Simulation summary

With DFT-HSE06, we obtain for Li₂ScGaS₄ [I4̄] (remark: doubtful) an orientationally averaged effective hole mass (harmonic average) of 1.704 m_e. With DFT-PBEsol, we obtain for ZnCd₃SSe₂Te [P1] an orientationally averaged effective hole mass (harmonic average) of 0.183 m_e, a shear modulus (VRH average) of 17.90 GPa, a Young's modulus (Voigt–Reuss–Hill average) of 48.32 GPa, a frequency of the highest optical mode at Γ in the computed cell of 279.1 1/cm, a formation energy referenced to the I4̄ phases of Zn₄SSe₂Te and Cd₄SSe₂Te of 3.570 meV per atom and a Poisson's ratio νH in the Hill approximation of 0.350. With HSE06+D3(BJ), we obtain for InAlTeS2 [Cm] (remark: doubtful) an orientationally averaged effective hole mass (harmonic average) of 0.458 m_e. Calculations on IrSnSe [P2₁/c] with DFT-PBEsol yield an orientationally averaged effective hole mass (harmonic average) of 0.322 m_e, a shear modulus (VRH average) of 76.92 GPa, a Young's modulus (Voigt–Reuss–Hill average) of 193.9 GPa, a Poisson's ratio νH in the Hill approximation of 0.260 and an aggregate compressional wave velocity VP of 4.693 km s⁻¹. Calculations on PtPbF₆ [R3̄] with r²SCAN+rVV10 yield an orientationally averaged effective hole mass (harmonic average) of 1.841 m_e. Calculations on HgMgS2 [P3m1] with DFT-PBEsol yield an orientationally averaged effective hole mass (harmonic average) of 0.300 m_e, a shear modulus (VRH average) of 16.14 GPa, a Young's modulus (Voigt–Reuss–Hill average) of 44.36 GPa, an elastic stiffness c11 of 82.85 GPa and an elastic stiffness c12 of 51.69 GPa. With DFT-r2SCAN, we obtain for MgCdZn₂O₄ [I4̄2m] an orientationally averaged effective hole mass (harmonic average) of 0.744 m_e. With DFT-PBEsol, we obtain for MgZn₄Se₄Te [Imm2] an orientationally averaged effective hole mass (harmonic average) of 0.278 m_e, a shear modulus (VRH average) of 23.88 GPa, a Young's modulus (Voigt–Reuss–Hill average) of 62.95 GPa, a Poisson's ratio νH in the Hill approximation of 0.318 and an aggregate compressional wave velocity VP of 4.228 km s⁻¹. With MS1, we obtain for Na2GeBr4 [Cmmm] (remark: doubtful) an orientationally averaged effective hole mass (harmonic average) of 1.725 m_e. Calculations on CsNaAg₂Se₂ [P3̄m1] with DFT-r2SCAN yield an orientationally averaged effective hole mass (harmonic average) of 0.190 m_e. Calculations on TiSi4C5 [I-4] with DFT-PBEsol (remark: doubtful) yield an orientationally averaged effective hole mass (harmonic average) of 1.191 m_e. Calculations on Y₂InSbTe₆ [Cm] with r²SCAN+D3(BJ) yield an orientationally averaged effective hole mass (harmonic average) of 0.387 m_e.